DFT results

amorphous HfO2 with 6.7 OH groups/nm², P atom (in C4H10O3P; bonded to 3 O and C) of reacted BuPO3H2 (split into C4H10O3P (on Hf) and H (on O)), θ = 0.42 nm⁻²
functional: r2SCAN ΔSCF on r2SCAN+rVV10 geometries
remark: not checked against measurements; one small patch, and a learned potential made the glass; other products may be lower
core-level P 2p3/2 binding-energy shift (relative to P bonded to 3 O and C in gaseous BuPO3H2): -1.73 eV
initial-state part of the P 2p3/2 shift (relative to P bonded to 3 O and C in gaseous BuPO3H2): -0.47 eV
final-state (screening) part of the P 2p3/2 shift (relative to P bonded to 3 O and C in gaseous BuPO3H2): -1.26 eV

Ru(0001) with 1 ML of H in fcc sites, P atom (bonded to 3 Cl, and to Ru of the surface) of intact adsorbed PCl3, θ = 0.99 nm⁻²
functional: r2SCAN ΔSCF on r2SCAN+rVV10 geometries
remark: not checked against measurements
core-level P 2p3/2 binding-energy shift (relative to P bonded to 3 Cl in gaseous PCl3, after adding the adsorbate-free surface's work function): -2.42 eV
initial-state part of the P 2p3/2 shift (relative to P bonded to 3 Cl in gaseous PCl3, after adding the adsorbate-free surface's work function): 0.91 eV
final-state (screening) part of the P 2p3/2 shift (relative to P bonded to 3 Cl in gaseous PCl3, after adding the adsorbate-free surface's work function): -3.33 eV